Computed values

r2SCAN molecular dynamics run on initially bare Ge(100), with buckled dimers (p(2×2)), then modified (added HF: 3.1 per nm²), recoil ejection of F from the surface, kick along the outward normal to the F atom, which has 1 F-Ge bond to the surface and is outermost, 1.28 nm² cell at 0 K, one trajectory after a recoil of 5.242 eV finished: spin moment inside the atomic spheres of the fluorine at 7.74 fs = 0.00 Bohr magnetons, spin moment inside the atomic spheres of the fluorine at 16.64 fs = 0.00 Bohr magnetons, spin moment inside the atomic spheres of the fluorine at 27.14 fs = 0.36 Bohr magnetons, spin moment inside the atomic spheres of the fluorine at 40.64 fs = 0.48 Bohr magnetons, spin moment inside the atomic spheres of the fluorine at 57.14 fs = 0.54 Bohr magnetons
r2SCAN molecular dynamics run on TiN(100) with 3 F substituted for each N at 2.8 per nm², from the bare surface, recoil ejection of F from the surface, F atom 2.13 Å below the topmost atom, with 4 F-Ti bonds to the surface, 7.93 eV recoil along the outward surface normal, 0.71 nm² cell, 0 K, single trajectory (remark: the fragment may still share charge with the slab where its flight was stopped) finished: spin moment inside the atomic spheres of the fluorine at 54.36 fs = 0.00 Bohr magnetons, spin moment inside the atomic spheres of the fluorine at 65.52 fs = 0.34 Bohr magnetons